Computed values

- Pd(100)/AlO2H(100) junction: r²SCAN+rVV10 shortest interatomic distance across the interface 2.25 Å, interface dipole potential step ΔV 1.27 eV